Calculated properties

Cl-doped HfS2 (P3̅m1), 5.56% Cl_S, 1.7×10²¹ cm⁻³, non-SOC calculation, bulk layered phase, ordered array of charge-neutral dopants, undoped lattice constants from r2SCAN+rVV10 / TASK on r²SCAN+rVV10 geometries (remark: not checked against measurements) / number of free electrons per dopant atom: 1
monoclinic ZrO2 (space group P2_1/c, No. 14), Ru_Zr, charge -1, spin 1/2, about C1 symmetry, nucleus: Zr with 7 O at 2.05 to 2.27 Å, 3.17 Å from the atom with the most spin / DD-PBE0 on HSE06 geometries / spin density integrated over the atom's Voronoi cell: 0.001 electrons
GaN, Ti_i, charge +4, atom: Ga with 4 N at 1.83 to 2.25 Å, 1 Ti at 2.58 Å and 1 Ga at 2.64 Å, 2.6 Å from the defect / r²SCAN ΔSCF (remark: such values missed their lab check, which had only other elements) / change in gallium 2p binding energy from its perfect-crystal value: 2.35 eV / Ga 2p BE shift due to initial-state effects, relative to the perfect lattice: 2.51 eV / screening contribution to the Ga 2p binding-energy shift with respect to the pristine crystal: -0.16 eV
an extra Zn atom in amorphous Ta50N32O18, relaxed from the largest voids, mean over sites / PBEsol on r²SCAN geometries (remark: the same calculation in r2SCAN missed its lab check; a learned potential made the glass; the glass settled further at some sites; single hops understate the barrier to diffusion) / Em of the easiest single hop: 0.82 eV / saddle-point solution energy of the lowest-barrier hop vs. bulk Zn: 1.75 eV